DFT results

When trigonal caesium antimony bromide [P-3m1, trigonal] is calculated with r2SCAN+rVV10, the shear elastic modulus is 9 GPa and the Young's modulus E is 22 GPa.
When monoclinic Ti4YN6 [C2, monoclinic] is calculated with DFT (r2SCAN), the shear elastic modulus is 121 GPa and the Young's modulus E is 294 GPa.
When mullite-type Al5O9B is calculated with r2SCAN+rVV10, the shear elastic modulus is 84 GPa and the Young's modulus E is 218 GPa. Experiment gives Al5O9B (Cmc21) a shear modulus of 85 GPa (ceramic, 99% dense) and a Young's modulus of 214 GPa (ceramic, 99% dense).
We ran DFT (r2SCAN) on tetragonal Ga4Mn8Y [I-4m2, tetragonal] and found that its shear elastic modulus is 57 GPa and its Young's modulus E is 127 GPa.
When triclinic Cr3Sr5F19 [P1, triclinic] is calculated with DFT (r2SCAN), the shear elastic modulus is 23 GPa and the Young's modulus E is 60 GPa.
When cubic perovskite sodium magnesium trifluoride is calculated with r2SCAN+rVV10, the shear elastic modulus is 50 GPa and the Young's modulus E is 124 GPa. Experiment gives NaMgF3 (perovskite, Pnma) a shear modulus of 46.7 GPa (298 K, Voigt-Reuss-Hill average).
When triclinic Ni3Na2O5 [P-1, triclinic] is calculated with r2SCAN+U, the shear elastic modulus is 91 GPa and the Young's modulus E is 225 GPa.
We ran DFT (r2SCAN) on cubic AlMg2Sc [F-43m, cubic] and found that its shear elastic modulus is 40 GPa and its Young's modulus E is 97 GPa.
When orthorhombic GaY2As [Cmcm, orthorhombic] is calculated with DFT (r2SCAN), the shear elastic modulus is 49 GPa and the Young's modulus E is 121 GPa.
When orthorhombic GaTi3C [Cmcm, orthorhombic] is calculated with DFT (r2SCAN), the shear elastic modulus is 115 GPa and the Young's modulus E is 278 GPa.
We ran DFT (r2SCAN) on Li6O(PO4)Br [F-43m] and found that its shear elastic modulus is 37 GPa and its Young's modulus E is 93 GPa.
When rock-salt yttrium monoantimonide is calculated with DFT (PBEsol), the shear elastic modulus is 38 GPa and the Young's modulus E is 95 GPa.